Computed values

[r²SCAN+U] SrNi2(AsO4)2·2H2O in C2/m: largest spin moment within a sphere = 1.72 μB, best other order less best altermagnet = -3.5 meV per magnetic atom
[DFT-r2SCAN] O₃OsSr in C2/m, no. 12: net magnetic moment = 0.00 μB/atom
[r²SCAN+rVV10 shifted to the HSE06 gap] BrCl₄Os in P1̄, no. 2: refractive index at long wavelengths = 2.53, electronic permittivity = 6.38, refractive index at 589 nm = 3.05, birefringence at long wavelengths = 0.289, birefringence at 589 nm = 0.761, onset of direct absorption at 1 per μm = 1.74 eV
[DFT-r2SCAN] InMg₃ in P6₃/mmc, no. 194: states at the Fermi level = 0.43 per eV per atom
[DFT-r2SCAN] Ca₃Pt₈Sb in R3m, no. 160: states at the Fermi level per eV per atom of its element (Ca 3d) = 0.18, states at the Fermi level per eV per atom of its element (Pt 5d) = 0.45, states at the Fermi level per eV per atom of its element (Sb 5s) = 0.018, states at the Fermi level per eV per atom of its element (Sb 5p) = 0.86
[DFT-r2SCAN] VW4Mo3 in Immm: absorption of a small sphere in water (400 to 700 nm) = 10 μm²/μm³, absorption of a small sphere in water (700 to 1350 nm) = 4.2 μm²/μm³
[DFT-r2SCAN] YAu2GaAl in P4/nmm: mean Bader charge (Y) = 1.79 e, mean Bader charge (Au) = -1.92 e, mean Bader charge (Ga) = 0.31 e, mean Bader charge (Al) = 1.74 e
[r²SCAN+rVV10] C₇H₅F₂NO₂ in P2₁2₁2₁, no. 19: mean electron effective mass = 6.60 m_e
[DFT-r2SCAN] LiMgPtSc in F4̄3m, no. 216: permittivity at 633 nm (ε1) = 11, permittivity at 633 nm (ε2) = 13
[r²SCAN+rVV10] C7H15NO10Zn in P-1: electrons per atom (filled shells, C 2p) = 2.5, band centre from the valence band top (filled shells, C 2p) = -4.86 eV, electrons per atom (filled shells, O 2p) = 4.9, band centre from the valence band top (filled shells, O 2p) = -3.30 eV
[DFT-r2SCAN] TaNiPt4 in Cmmm: quadrupole coupling size (Ni) = 17.0 MHz, highest NQR line (Ni) = 8.57 MHz
[DFT-r2SCAN] Hf₂NbOZr in P4/mmm, no. 123: mean Bader basin volume (Hf) = 17.9 Å³, mean Bader basin volume (Zr) = 16.6 Å³, mean Bader basin volume (Nb) = 26.2 Å³, mean Bader basin volume (O) = 9.8 Å³
[DFT-r2SCAN] Cu₅NiSc₆ in Cmmm, no. 65: electrons per atom (filled shells, Sc 3d) = 2.0, band centre from the Fermi level (filled shells, Sc 3d) = -1.95 eV, electrons per atom (filled shells, Ni 3d) = 8.9, band centre from the Fermi level (filled shells, Ni 3d) = -2.03 eV, electrons per atom (filled shells, Cu 3d) = 9.7, band centre from the Fermi level (filled shells, Cu 3d) = -3.39 eV
[DFT-r2SCAN] ZrCo2GaAl4 in I4/mmm: formation energy = -0.53 eV/atom
[DFT-r2SCAN] GaPt₂SbZr₂ in I4̄2d, no. 122: gap slope with pressure = 11.7 meV/GPa, computed gap slope with log volume = -1.71 eV, computed least direct gap slope with log volume = -1.71 eV, hydrostatic bulk modulus = 146 GPa
[DFT-r2SCAN] PdTeY₄ in Pnma, no. 62: formation energy = -0.82 eV/atom